Computed values

| Crystal | System | Functional | Remark | Adsorption energy of the intact molecule, negative when bound [eV] |
|---|---|---|---|---|
| methylated a-SiO₂ representing SiOCH, with surface densities of 2.8 nm⁻² for Si-CH₃ and 1.4 nm⁻² for OH | 1,3-diisopropylimidazol-2-ylidene adsorbed, 1.45 nm² cell | r²SCAN+rVV10 | not checked against measurements; one patch of a glass that a learned potential made; the slab may have a lower form | -0.94 |